Calculated properties

hexagonal tungsten disilicide / PET-OMat-S (machine-learned potential) / lowest zone-centre optic mode frequency (negative when imaginary) 137.7 cm^-1
TiIrO4 [Cmmm], -2% uniaxial deformation along [001] / MACE-MPA-0 (machine-learned potential) / lowest zone-centre optic mode frequency (negative when imaginary) -154.2 cm^-1
ordered In0.5Al0.5N [P-4m2] / PBEsol / lowest zone-centre optic mode frequency (negative when imaginary) 200.7 cm^-1
ordered Ga0.5Al0.5P [P3m1] / PBEsol / lowest zone-centre optic mode frequency (negative when imaginary) 85.77 cm^-1 / mean high-frequency relative permittivity 9.447 / isotropically averaged refractive index n(λ → ∞) 3.074
ordered Zr0.5Ti0.5Si [Pmmm] / PBEsol / lowest zone-centre optic mode frequency (negative when imaginary) 61.12 cm^-1
Al2S3 (aluminum sulfide) [R-3] / CHGNet 0.3.0 (machine-learned potential) / lowest zone-centre optic mode frequency (negative when imaginary) 69.67 cm^-1
ordered Al0.5Ga0.5BN2 [P-42m] / MACE-MPA-0 (machine-learned potential) / lowest zone-centre optic mode frequency (negative when imaginary) 245.9 cm^-1
ordered Sc0.5In0.5N [P4/mmm], +2.4% uniaxial deformation along [110] / PBEsol / lowest zone-centre optic mode frequency (negative when imaginary) 103.0 cm^-1
LiCaGaF6 [P-31c] / PBE / lowest zone-centre optic mode frequency (negative when imaginary) 86.84 cm^-1 / mean high-frequency relative permittivity 2.148 / isotropically averaged refractive index n(λ → ∞) 1.466 / birefringence Δn (ne − no) -0.004
GeCO4 [F-43m] / PBE+U / lowest zone-centre optic mode frequency (negative when imaginary) -262.3 cm^-1 / mean high-frequency relative permittivity 2.696 / isotropically averaged refractive index n(λ → ∞) 1.642 / birefringence Δn (ne − no) 0.000
Zr3Mo3Bi2 [R32] / PET-MAD-S 1.6 (machine-learned potential) / lowest zone-centre optic mode frequency (negative when imaginary) 80.82 cm^-1
Al2SeS, sheet, +1% biaxial strain in its plane / PBEsol / lowest zone-centre optic mode frequency (negative when imaginary) 70.11 cm^-1
ordered Sc0.75In0.25N [P4/mmm] / PET-MAD-S 1.6 (machine-learned potential) / lowest zone-centre optic mode frequency (negative when imaginary) 129.8 cm^-1
IrNiCuAl3 [Cmcm] / PBEsol / lowest zone-centre optic mode frequency (negative when imaginary) -86.16 cm^-1
LiPd2Cu [Fm-3m] / PET-OMAD-S (machine-learned potential) / lowest zone-centre optic mode frequency (negative when imaginary) 144.1 cm^-1
LiFe2ZnAs2 [P4mm], +1% uniaxial strain along [001] / MACE-MPA-0 (machine-learned potential) / lowest zone-centre optic mode frequency (negative when imaginary) 100.0 cm^-1
ZrNb4CrN6 [P3m1] / PET-OMat-S (machine-learned potential) / lowest zone-centre optic mode frequency (negative when imaginary) 72.58 cm^-1
Zr2N2S [P63/mmc] / LDA / lowest zone-centre optic mode frequency (negative when imaginary) 76.76 cm^-1 / mean high-frequency relative permittivity 9.815 / isotropically averaged refractive index n(λ → ∞) 3.133
Ag3Ni3Sn2 [Pmm2] / PET-OMat-S (machine-learned potential) / lowest zone-centre optic mode frequency (negative when imaginary) 62.68 cm^-1
SrGeCO [P3m1], in the SrSnCO lattice / PBEsol / lowest zone-centre optic mode frequency (negative when imaginary) 102.9 cm^-1
Heusler YAu2In [Fm-3m] / PBE / lowest zone-centre optic mode frequency (negative when imaginary) 66.15 cm^-1
B1 scandium nitride, +3% biaxial (111) strain at constant perpendicular cell length / PBEsol / lowest zone-centre optic mode frequency (negative when imaginary) 233.0 cm^-1
LiGa [Fd-3m], in the LiAl lattice / PBEsol / lowest zone-centre optic mode frequency (negative when imaginary) 153.6 cm^-1
CsCl-type rubidium chloride, +1.2% uniaxial deformation along [110] / SevenNet-l3i5 (machine-learned potential) / lowest zone-centre optic mode frequency (negative when imaginary) 79.31 cm^-1
ordered InP0.5As0.5 [P-4m2], [110], [001] shear strain component = +1.2% / GFN1-xTB (tight binding) / lowest zone-centre optic mode frequency (negative when imaginary) 33.27 cm^-1
KInF4 (potassium tetrafluoroindate) [I4/mcm] / SevenNet-0 (machine-learned potential) (remark: doubtful) / lowest zone-centre optic mode frequency (negative when imaginary) -139.5 cm^-1
ordered Si0.5Ge0.5 [P3m1], at p = 3 GPa / Tersoff (force field) / lowest zone-centre optic mode frequency (negative when imaginary) 104.4 cm^-1
tetragonal rubidium tantalate / LDA / lowest zone-centre optic mode frequency (negative when imaginary) 58.45 cm^-1
SnGeSi6 [P-42m], +2.25% uniaxial strain along [110], other dimensions held / PBE / lowest zone-centre optic mode frequency (negative when imaginary) 85.97 cm^-1
TeO3 (tellurium trioxide) [R-3c] / MACE-MPA-0+D3(BJ) (machine-learned potential) / lowest zone-centre optic mode frequency (negative when imaginary) 214.2 cm^-1
KLaCr2O6 [P4/mmm], at p = 4 GPa / PET-OMat-S (machine-learned potential) / lowest zone-centre optic mode frequency (negative when imaginary) 111.5 cm^-1
BaTiS3 (barium titanium sulfide) [R3m] / PBEsol / lowest zone-centre optic mode frequency (negative when imaginary) 77.36 cm^-1